Simulation summary

r²SCAN run on ScNb2 (I4/mmm) (remark: metallic, and in good metals electrons carry most of the heat) finished: bulk over shear modulus = 3.13, longitudinal sound speed = 4.83 km/s, transverse sound speed = 2.29 km/s, mean sound speed = 2.58 km/s, Debye temperature = 282 K, minimum lattice thermal conductivity = 0.71 W/(m K)
r2SCAN+U run on Ba₂Mn(AsO₄)₂ (P-1, #2) finished: Neel temperature = 1.6 K, mean field temperature = 7.1 K, Curie Weiss temperature = -7.5 K, magnon bandwidth = 0.75 meV, fastest magnon speed = 0.59 km/s, slowest magnon speed = 0.04 km/s
r2SCAN+rVV10 run on Tl₂Ag₂NpSe₄ (C2/m, #12) finished: formation energy = -0.79 eV per atom
r2SCAN+U run on MgNiO₂ (P4/mmm, #123) finished: bulk modulus = 189 GPa
r²SCAN run on Ti3Ni2Rh (P4/mmm) finished: field gradient Vzz (Ni) = 0.58 ×10²¹ V/m², field gradient's asymmetry (Ni) = 0.00, quadrupole coupling size (Ni) = 2.28 MHz, highest NQR line (Ni) = 1.14 MHz, field gradient Vzz (Rh) = -2.32 ×10²¹ V/m², field gradient's asymmetry (Rh) = 0.00
r²SCAN run on CaPdTe (P-6m2, #187) finished: theoretical band gap with spin-orbit coupling = 0.00 eV
r2SCAN+rVV10 run on Mg₂In₂Te₅ (P-3m1, #164) finished: electron density of states mass = 0.16 m_e, effective density of conduction states at 300 K = 1.6e+18 per cm³, distance to the next conduction band = 0.79 eV, hole mass = 1.2 m_e, hole density of states mass = 4.8 m_e, effective density of valence states at 300 K = 2.6e+20 per cm³
r²SCAN run on CoMn₂Te₄ (Fd-3m, #227) finished: theoretical band gap = 0.00 eV
r²SCAN run on Cs₄V₂O₇ (C2/m, #12) finished: formation energy = -2.47 eV per atom
r²SCAN run on RbPb₂F₇ (Cmmm, #65) finished: resistivity times mean free path along worst axis = 74.6 ×10⁻¹⁶ Ω m²
r²SCAN run on Pd₅Zn₂In (Pbam, #55) finished: interband ε2 (0.5 eV) = 34, interband ε2 (0.75 eV) = 34, interband ε2 (1 eV) = 41, interband ε2 (1.25 eV) = 44, interband ε2 (1.5 eV) = 41, interband ε2 (2 eV) = 18
r²SCAN run on AgMg(SeO₃)₂ (C2/m, #12) finished: distance to the next valence band of its spin = 0.29 eV
r²SCAN run on YAgSi (P-62m, #189) finished: interband ε2 (0.5 eV) = 22, interband ε2 (0.75 eV) = 14, interband ε2 (1 eV) = 19, interband ε2 (1.25 eV) = 24, interband ε2 (1.5 eV) = 21, interband ε2 (2 eV) = 17
r²SCAN run on CeCuPH (P-3m1) finished: electrons per atom (filled shells, Ce 5d) = 2.1, electrons per atom (filled shells, Ce 4f) = 1.2, band centre from the Fermi level (filled shells, Ce 4f) = -0.33 eV, electrons per atom (filled shells, Cu 3d) = 9.7, band centre from the Fermi level (filled shells, Cu 3d) = -3.61 eV, electrons per atom (filled shells, P 3p) = 3.9
r2SCAN+U run on CsRbMnF₆ (F-43m, #216) finished: theoretical least direct gap = 4.13 eV
r²SCAN run on Hf₂Co₃Ni (R-3m, #166) finished: mean interband ε2 from 800 to 2500 nm = 46